Simulation summary

At the DFT-r2SCAN level, Rh2NiSn in I4/mmm shows a volume-normalized absorption cross section of a small nanosphere in water (400–700 nm) of 15 μm²/μm³ and a volume-normalized absorption cross section of a small nanosphere in water (700–1350 nm) of 4.7 μm²/μm³.
According to DFT-r2SCAN, Ga$_2$ZnY$_6$ in No. 71 has a volume-normalized absorption cross section of a small nanosphere in water (400–700 nm) of 22 μm²/μm³ and a volume-normalized absorption cross section of a small nanosphere in water (700–1350 nm) of 5.9 μm²/μm³.
At the DFT-r2SCAN level, Al$_2$Cu$_2$Ba in No. 139 shows a volume-normalized absorption cross section of a small nanosphere in water (400–700 nm) of 19 μm²/μm³ and a volume-normalized absorption cross section of a small nanosphere in water (700–1350 nm) of 5.1 μm²/μm³.
At the DFT-r2SCAN level, Pd$_7$MgAs$_2$Te$_2$ in No. 139 shows a volume-normalized absorption cross section of a small nanosphere in water (400–700 nm) of 18 μm²/μm³ and a volume-normalized absorption cross section of a small nanosphere in water (700–1350 nm) of 3.7 μm²/μm³.
At the r2SCAN+rVV10 level, CuFr$_2$O$_2$ in No. 139 shows a volume-normalized absorption cross section of a small nanosphere in water (400–700 nm) of 6.3 μm²/μm³ and a volume-normalized absorption cross section of a small nanosphere in water (700–1350 nm) of 1.5 μm²/μm³.
According to DFT-r2SCAN, ZnCu$_2$Ni in No. 119 has a volume-normalized absorption cross section of a small nanosphere in water (400–700 nm) of 19 μm²/μm³ and a volume-normalized absorption cross section of a small nanosphere in water (700–1350 nm) of 4.8 μm²/μm³.
According to DFT-r2SCAN, Pt$_2$Mg$_3$La in No. 71 has a volume-normalized absorption cross section of a small nanosphere in water (400–700 nm) of 24 μm²/μm³ and a volume-normalized absorption cross section of a small nanosphere in water (700–1350 nm) of 4.3 μm²/μm³.
At the r2SCAN+rVV10 level, IrSr$_2$N in No. 122 shows a volume-normalized absorption cross section of a small nanosphere in water (400–700 nm) of 27 μm²/μm³ and a volume-normalized absorption cross section of a small nanosphere in water (700–1350 nm) of 10 μm²/μm³.
According to DFT-r2SCAN, Au$_6$MgCa$_3$Ge$_4$ in No. 44 has a volume-normalized absorption cross section of a small nanosphere in water (400–700 nm) of 13 μm²/μm³ and a volume-normalized absorption cross section of a small nanosphere in water (700–1350 nm) of 5.4 μm²/μm³.
According to DFT-r2SCAN, ZnNiSc in No. 63 has a volume-normalized absorption cross section of a small nanosphere in water (400–700 nm) of 19 μm²/μm³ and a volume-normalized absorption cross section of a small nanosphere in water (700–1350 nm) of 6.1 μm²/μm³.
According to DFT-r2SCAN, Pd$_2$RhTi$_2$ in No. 63 has a volume-normalized absorption cross section of a small nanosphere in water (400–700 nm) of 7.3 μm²/μm³ and a volume-normalized absorption cross section of a small nanosphere in water (700–1350 nm) of 6.5 μm²/μm³.
At the DFT-r2SCAN level, Ba3Ag2Au4 in C2/m shows a volume-normalized absorption cross section of a small nanosphere in water (400–700 nm) of 28 μm²/μm³ and a volume-normalized absorption cross section of a small nanosphere in water (700–1350 nm) of 9.4 μm²/μm³.
At the DFT-r2SCAN level, Ir$_4$CaGe$_2$ in No. 136 shows a volume-normalized absorption cross section of a small nanosphere in water (400–700 nm) of 11 μm²/μm³ and a volume-normalized absorption cross section of a small nanosphere in water (700–1350 nm) of 3.9 μm²/μm³.
At the DFT-r2SCAN level, Mg$_2$Ca$_3$ in No. 127 shows a volume-normalized absorption cross section of a small nanosphere in water (400–700 nm) of 74 μm²/μm³ and a volume-normalized absorption cross section of a small nanosphere in water (700–1350 nm) of 2.7 μm²/μm³.
At the DFT-r2SCAN level, CuSiP2 in I-42d shows a volume-normalized absorption cross section of a small nanosphere in water (400–700 nm) of 12 μm²/μm³ and a volume-normalized absorption cross section of a small nanosphere in water (700–1350 nm) of 16 μm²/μm³.
At the DFT-r2SCAN level, Cu$_3$YLa in No. 63 shows a volume-normalized absorption cross section of a small nanosphere in water (400–700 nm) of 29 μm²/μm³ and a volume-normalized absorption cross section of a small nanosphere in water (700–1350 nm) of 3.5 μm²/μm³.
According to DFT-r2SCAN, Y3Mg3CuGa2 in P-62m has a volume-normalized absorption cross section of a small nanosphere in water (400–700 nm) of 20 μm²/μm³ and a volume-normalized absorption cross section of a small nanosphere in water (700–1350 nm) of 5.4 μm²/μm³.
At the DFT-r2SCAN level, Sc2MgAu4In in R-3m shows a volume-normalized absorption cross section of a small nanosphere in water (400–700 nm) of 23 μm²/μm³ and a volume-normalized absorption cross section of a small nanosphere in water (700–1350 nm) of 4.7 μm²/μm³.
At the DFT-r2SCAN level, SnAg$_4$La in No. 216 shows a volume-normalized absorption cross section of a small nanosphere in water (400–700 nm) of 14 μm²/μm³ and a volume-normalized absorption cross section of a small nanosphere in water (700–1350 nm) of 3.3 μm²/μm³.
At the DFT-r2SCAN level, HgLaGe in No. 12 shows a volume-normalized absorption cross section of a small nanosphere in water (400–700 nm) of 15 μm²/μm³ and a volume-normalized absorption cross section of a small nanosphere in water (700–1350 nm) of 6.1 μm²/μm³.
At the DFT-r2SCAN level, YPdCuSn in F-43m shows a volume-normalized absorption cross section of a small nanosphere in water (400–700 nm) of 21 μm²/μm³ and a volume-normalized absorption cross section of a small nanosphere in water (700–1350 nm) of 4.4 μm²/μm³.
At the DFT-r2SCAN level, Ca2Pt5P2 in P4/mmm shows a volume-normalized absorption cross section of a small nanosphere in water (400–700 nm) of 16 μm²/μm³ and a volume-normalized absorption cross section of a small nanosphere in water (700–1350 nm) of 3.1 μm²/μm³.
At the DFT-r2SCAN level, Pt$_4$Zr in No. 74 shows a volume-normalized absorption cross section of a small nanosphere in water (400–700 nm) of 9.8 μm²/μm³ and a volume-normalized absorption cross section of a small nanosphere in water (700–1350 nm) of 3.5 μm²/μm³.
At the DFT-r2SCAN level, HfCo2Ni in P4/mmm shows a volume-normalized absorption cross section of a small nanosphere in water (400–700 nm) of 9.0 μm²/μm³ and a volume-normalized absorption cross section of a small nanosphere in water (700–1350 nm) of 3.0 μm²/μm³.